Calculated properties

With r²SCAN, we obtain for an In atom (bonded to 6 O; 3.98 Å from the defect) at an O vacancy (charge 0; the missing O was bonded to 4 Zn; nearest metals Zn at 1.6 Å, Zn at 1.6 Å, Zn at 1.7 Å, Zn at 2.1 Å and Ga at 3.5 Å) in amorphous multicomponent oxide with In, Ga and Zn cations in a mole ratio of 5:1:6 (remark: such values missed their lab check, which had only other elements; a learned potential made the glass) a ¹¹⁵In C_Q of 226 MHz and an EFG tensor asymmetry of 0.30.
Calculations on an In atom (bonded to 6 O at 2.09 to 2.34 Å) in amorphous multicomponent oxide with In, Ga and Zn cations in a mole ratio of 3:1:1 (defect-free, quenched sample 7) with r²SCAN (remark: such values missed their lab check, which had only other elements; a learned potential made the glass) yield a ¹¹⁵In C_Q of -176 MHz and an EFG tensor asymmetry of 0.63.
With HSE06 on r²SCAN geometries, we obtain for an In atom (bonded to 6 O; 3.23 Å from the defect) at an O vacancy holding one H (charge +1; as H on metal; the missing O was bonded to 3 In and 1 Zn; nearest metals In at 2.2 Å, In at 2.3 Å, Zn at 2.5 Å, In at 2.6 Å and Ga at 3.3 Å) in amorphous In-Ga-Zn oxide (In:Ga:Zn = 4:1:1) (remark: such values missed their lab check, which had only other elements; a learned potential made the glass) a ¹¹⁵In C_Q of 259 MHz.
Calculations on an In atom (bonded to 5 O at 2.06 to 2.21 Å) in amorphous indium zinc oxide with an atomic In:Zn ratio of 2:1 (defect-free, quenched sample 7) with r²SCAN (remark: such values missed their lab check, which had only other elements; a learned potential made the glass; the sign means little, as η is near 1) yield a ¹¹⁵In C_Q of -74 MHz and an EFG tensor asymmetry of 0.97.
Calculations on an In atom (bonded to 6 O; 3.24 Å from the defect) at interstitial H (charge -1; as H on metal; nearest metals In at 1.8 Å, Zn at 2.2 Å, In at 2.8 Å, In at 3.2 Å and In at 3.2 Å) in amorphous multicomponent oxide with In, Ga and Zn cations in a mole ratio of 10:1:1 with HSE06 on r²SCAN geometries (remark: such values missed their lab check, which had only other elements; a learned potential made the glass; usually not the lowest form at this charge; includes a lasting rearrangement of the glass) yield a ¹¹⁵In C_Q of 220 MHz.
With r²SCAN, we obtain for an In atom (bonded to 6 O at 2.10 to 2.33 Å) in amorphous multicomponent oxide with In, Ga and Zn cations in a mole ratio of 2:1:2 (defect-free, quenched sample 7) (remark: such values missed their lab check, which had only other elements; a learned potential made the glass) a ¹¹⁵In C_Q of -218 MHz and an EFG tensor asymmetry of 0.31.
With HSE06 on r²SCAN geometries, we obtain for an In atom (bonded to 6 O at 2.09 to 2.52 Å) in amorphous multicomponent oxide with In, Ga and Zn cations in a mole ratio of 1:1:4 (defect-free, quenched sample 6) (remark: such values missed their lab check, which had only other elements; a learned potential made the glass; the sign means little, as η is near 1) a ¹¹⁵In C_Q of 265 MHz.
With HSE06 on r²SCAN geometries, we obtain for an In atom (bonded to 5 O at 2.00 to 2.21 Å) in amorphous indium zinc oxide with an atomic In:Zn ratio of 5:1 (defect-free, quenched sample 6) (remark: such values missed their lab check, which had only other elements; a learned potential made the glass) a ¹¹⁵In C_Q of 346 MHz.
With HSE06 on r²SCAN geometries, we obtain for an In atom (bonded to 5 O and 1 H; to 6 O without the defect; 2.03 Å from the defect) at an O vacancy holding one H (charge +1; as H on metal; the missing O was bonded to 2 In and 1 Ga; nearest metals Ga at 1.9 Å, In at 2.1 Å, In at 2.4 Å, Ga at 3.0 Å and In at 3.1 Å) in amorphous indium gallium oxide with an atomic In:Ga ratio of 2:1 (remark: such values missed their lab check, which had only other elements; a learned potential made the glass) a ¹¹⁵In C_Q of 191 MHz.
With r²SCAN, we obtain for an In atom (bonded to 6 O; 3.63 Å from the defect) at an O vacancy (charge +2; the missing O was bonded to 2 In and 2 Ga; nearest metals Ga at 2.3 Å, In at 2.4 Å, Ga at 2.4 Å, In at 2.4 Å and Ga at 3.3 Å) in amorphous indium gallium oxide with an atomic In:Ga ratio of 1:2 (remark: such values missed their lab check, which had only other elements; a learned potential made the glass) a ¹¹⁵In C_Q of -324 MHz and an EFG tensor asymmetry of 0.26.
With HSE06 on r²SCAN geometries, we obtain for an In atom (bonded to 5 O at 2.04 to 2.23 Å) in amorphous In2O3 (defect-free, quenched sample 5) (remark: such values missed their lab check, which had only other elements; a learned potential made the glass) a ¹¹⁵In C_Q of 245 MHz.
With r²SCAN, we obtain for an In atom (bonded to 6 O at 2.12 to 2.26 Å) in amorphous In-Zn oxide (In:Zn = 1:2) (defect-free, quenched sample 7) (remark: such values missed their lab check, which had only other elements; a learned potential made the glass) a ¹¹⁵In C_Q of -174 MHz and an EFG tensor asymmetry of 0.53.
With LAK on r²SCAN geometries, we obtain for an In atom (with a share of the trapped electrons; neighbours O at 2.11, 2.14, 2.28, 2.29 and 2.47 Å; nearest metal Ga at 2.69 Å; 2.0 Å from the defect) at an O vacancy holding one H (charge -1; as H on metal; the missing O was bonded to 3 In and 1 Ga; nearest metals Ga at 1.7 Å, In at 2.0 Å, In at 2.4 Å, In at 2.7 Å and In at 2.9 Å) in amorphous indium gallium oxide with an atomic In:Ga ratio of 1:1 (remark: such values missed their lab check, which had only other elements; a learned potential made the glass; the structure isn't a minimum in HSE06; it may ionize in a larger cell; metals trap two of the electrons, and in HSE06 such forms are almost never as stable as charge +1) a ¹¹⁵In C_Q of 307 MHz and an EFG tensor asymmetry of 0.53.
With HSE06 on r²SCAN geometries, we obtain for an In atom (bonded to 5 O; 3.05 Å from the defect) at an O vacancy with one H 2.9 Å away (charge -1; as H on metal; the missing O was bonded to 1 In and 2 Ga; the metals nearest to the vacant site are Ga at 1.4 Å, Ga at 1.6 Å, In at 2.2 Å, Ga at 2.8 Å and Ga at 3.5 Å) in amorphous multicomponent oxide with In, Ga and Zn cations in a mole ratio of 2:3:1 (remark: such values missed their lab check, which had only other elements; a learned potential made the glass; metals trap two of the electrons, and in HSE06 such forms are almost never as stable as charge +1; the sign means little, as η is near 1) a ¹¹⁵In C_Q of -159 MHz.
With HSE06 on r²SCAN geometries, we obtain for an In atom (bonded to 6 O; 2.86 Å from the defect) at interstitial H (charge -1; as a hydroxyl; nearest metals Zn at 2.4 Å, Zn at 2.4 Å, Zn at 2.6 Å, Zn at 2.8 Å and In at 2.9 Å) in amorphous In-Zn oxide (In:Zn = 1:5) (remark: such values missed their lab check, which had only other elements; a learned potential made the glass; it may ionize in a larger cell; metals trap two of the electrons, and in HSE06 such forms are almost never as stable as charge +1) a ¹¹⁵In C_Q of -66 MHz.
With HSE06 on r²SCAN geometries, we obtain for an In atom (bonded to 5 O; to 6 O without the defect; 2.61 Å from the defect) at an O vacancy (charge +2; the missing O was bonded to 4 In; nearest metals In at 2.1 Å, In at 2.2 Å, In at 2.4 Å, In at 2.6 Å and In at 3.5 Å) in amorphous indium gallium oxide with an atomic In:Ga ratio of 3:1 (remark: such values missed their lab check, which had only other elements; a learned potential made the glass; the structure isn't a minimum in HSE06) a ¹¹⁵In C_Q of 376 MHz.